Task: estimate the PBE+U result for Eu7Co4InGe12 in P4/m.
Answer: ΔH_f -0.43 eV atom⁻¹